First-principles data

Formula	Symmetry	Case	Theory	Result
Nb4VN6	P-6c2	double counting: fixed, bands: pbesol, kelvin: 300	PBEsol+DMFT at 300 K with a fixed double counting, paramagnetic	DMFT bandgap Eg in the PM phase 0.0 eV; DFT+DMFT mass enhancement factor 2.25; Sommerfeld parameter γ per f.u. in dynamical mean-field theory (DMFT) 38.7 mJ/(mol K²); maximum single-axis long-lived local moment of the paramagnetic phase from DMFT 0.85 μB; maximum instantaneous local moment along a single axis (DMFT) 1.88 μB
Co6Ni4Pd3Cu11	I4/mmm	double counting: fixed, bands: pbesol, kelvin: 600	PBEsol+DMFT at 600 K with a fixed double counting, paramagnetic	DMFT bandgap Eg in the PM phase 0.0 eV; DFT+DMFT mass enhancement factor 2.30; Sommerfeld parameter γ per f.u. in dynamical mean-field theory (DMFT) 169.6 mJ/(mol K²); maximum single-axis long-lived local moment of the paramagnetic phase from DMFT 1.00 μB; maximum instantaneous local moment along a single axis (DMFT) 1.67 μB
LuYRh8B8	P-4m2, tetragonal	-	PBEsol+DMFT at 600 K with a fixed double counting, paramagnetic	DMFT bandgap Eg in the PM phase 0.0 eV; DFT+DMFT mass enhancement factor 1.07; Sommerfeld parameter γ per f.u. in dynamical mean-field theory (DMFT) 21.9 mJ/(mol K²); maximum instantaneous local moment along a single axis (DMFT) 1.27 μB; maximum single-axis long-lived local moment of the paramagnetic phase from DMFT 0.04 μB
NbTe5	Cmcm, orthorhombic	-	r2SCAN+DMFT at 600 K with a fixed double counting, paramagnetic	DMFT bandgap Eg in the PM phase 0.0 eV; DFT+DMFT mass enhancement factor 1.15; Sommerfeld parameter γ per f.u. in dynamical mean-field theory (DMFT) 5.9 mJ/(mol K²); equal-time local moment from DMFT 1.74 μB; local magnetic moment at long times in dynamical mean-field theory 0.23 μB